Computed values

Task: estimate the rev-vdW-DF2 result for the surface reaction Ti(NH2)Cl_ads → Ti(NH2)_ads + Cl_ads on TiN(100), N/Ti termination.
Answer: TS Ti···Cl distance (bond cleavage) 3.85 Å, ν‡ (magnitude of the imaginary frequency, fixed slab) 61 cm⁻¹, net Bader charge of the adsorbate at the transition state -0.32 e and ZPE correction to the forward barrier -0.02 eV

Task: estimate the rev-vdW-DF2 result for the reaction Ti(N(CH3)2)2Cl2* → Ti(N(CH3)2)2Cl* + Cl* on Al-terminated γ-TiAl(110).
Answer: TS Ti···Cl distance (bond cleavage) 3.42 Å, ν‡ (magnitude of the imaginary frequency, fixed slab) 83 cm⁻¹, net Bader charge of the adsorbate at the transition state -1.94 e and ZPE correction to the forward barrier -0.03 eV

Q: What does rev-vdW-DF2 give for the cleavage of adsorbed TiCl3 into adsorbed TiCl2 and one Cl adatom on the Si-terminated (021) face of TiSi2 in the C49 structure (lattice constants ordered a < c < b) (remark: the surface itself rearranges)?
A: The TS Ti···Cl distance (bond cleavage) is 3.35 Å, the ν‡ (magnitude of the imaginary frequency, fixed slab) is 33 cm⁻¹, the net Bader charge of the adsorbate at the transition state is -0.21 e and the ZPE correction to the forward barrier is -0.01 eV.